Calculated properties

[CCSD(T)//ωB97X-D3(BJ)] the gas-phase dissociation Hdmap → (CH3)2NCH2CHCH3 + OH, parent molecule: 1-dimethylamino-2-propanol (remark: not checked against measurements): BDE at 0 K = 4.14 eV
[harmonic transition-state theory on r2SCAN+rVV10//rev-vdW-DF2] HCl(ads) → Cl(ads) + H(ads) on Mo(321) with 9.0 Cl atoms per nm² preadsorbed, cell cross-section 1.11 nm^2 (remark: the same calculation in rev-vdW-DF2 missed its lab check on clean surfaces' barriers; the layer rearranges into a higher form than its reference, and a lower one may exist; the saddle is mainly another motion than the bond's breaking): base-10 logarithm of the forward reaction rate constant in s⁻¹ at 200 °C = 6.7, base-10 logarithm of the forward reaction rate constant in s⁻¹ at 300 °C = 7.7, base-10 logarithm of the forward reaction rate constant in s⁻¹ at 400 °C = 8.4, log10(k_rev/s⁻¹) at 300 °C, per site at unit coverages = -2.9, log₁₀ of the reaction probability per gas-surface collision at 300 °C, without blocking by the layer = -4.5
[DFT-HSE06] vacancy of Pd in free-standing monolayer PdS2 (pentagonal) (remark: such values missed their lab check): charge-state transition level (+1/0) referenced to the VBM = -0.05 eV, charge-state transition level (+1/0) under the CBM = 2.24 eV, position of the +1/0 defect transition level relative to E_vac = -6.25 eV, charge-state transition level (0/-1) referenced to the VBM = 1.23 eV, charge-state transition level (0/-1) under the CBM = 0.96 eV, position of the 0/-1 defect transition level relative to E_vac = -4.98 eV
[RPBE//r2SCAN+rVV10] reorganized amorphous SiO₂ surface with free OH sites after HCl adsorption to a coverage of 5.5 nm⁻², reaction HCl(g) → HCl(surface, split or whole), 1.45 nm^2 surface supercell (remark: not checked against measurements; a rebuilt layer, which a real surface needn't reach; its edge-sharing tetrahedra may be unusually reactive; one patch of a glass that a learned potential made): coverage-averaged reaction energy, 0 → this coverage = -0.45 eV, average ΔE of reaction over the coverage range from 4.1 per nm² to the present coverage = 0.00 eV
[transition-state theory on rev-vdW-DF2//r2SCAN+rVV10 (no better than guessing on published processes)] bare Cu(111) versus methylated amorphous SiO2 (a model of SiOCH), with 2.8 Si-CH3 and 1.4 OH per nm², initial uptake of RuO4 after the inhibitor benzenethiol (100 Pa; a layer with a one-molecule gap in each cell wherever it stays), precursor at 10 Pa (remark: this method missed its lab check on sticking probabilities; first steps on ideal surfaces, not a film's selectivity; one patch of a glass that a learned potential made; the slab may have a lower form; this approach missed its lab check on selectivity; uptake on Cu(111) is rough; uptake on SiOCH may be too low): orders of magnitude by which uptake on Cu(111) is faster than on SiOCH at 150 °C = 5.8, orders of magnitude by which uptake on Cu(111) is faster than on SiOCH at 250 °C = 4.8
[CCSD(T)//PBE0-D3(BJ)] the gas-phase reaction MoCpMe(CO)3 + H2 → MoCpH(CO)3 + CH4 (remark: not checked against measurements): reaction enthalpy ΔH_r at T = 298 K = -89.0 kJ mol⁻¹
[binary-encounter-Bethe (BEB) theory on Hartree-Fock orbitals with an ωB97M-V threshold] gaseous ZrCpH, name: (cyclopentadienyl)hydridozirconium (remark: not checked against measurements; Hartree-Fock's electronic state may differ from DFT's): total cross section for ionization by electron impact at 50 eV = 16.2 Å², total cross section for ionization by electron impact at 70 eV = 16.7 Å², total cross section for ionization by electron impact at 100 eV = 15.9 Å², total cross section for ionization by electron impact at 200 eV = 12.3 Å², total cross section for ionization by electron impact at 500 eV = 7.12 Å², total cross section for ionization by electron impact at 1000 eV = 4.29 Å²
[r2SCAN with half a core hole] amorphous phase of In-Ga-Zn-O with 2:1:2 cation stoichiometry, O atom (neighbours Ga at 1.87 Å (which has 4 O), Ga at 1.98 Å (5 O), Zn at 2.05 Å (5 O)), defect-free quenched configuration #2, spectral broadening 1 eV, measured ZnO peak used as the energy calibration standard (remark: such values missed their lab check; a learned potential made the glass): O K-edge absorption threshold (taken at a cross-section of 0.25 Mb) = 532.25 eV, O K-edge XAS intensity-weighted average energy (IWAE, 528–548 eV) = 538.75 eV, oxygen K-edge absorption peak energy (1st of 2 peaks) = 534.8 eV, O K-edge XAS peak position (peak 2 of 2) = 542.2 eV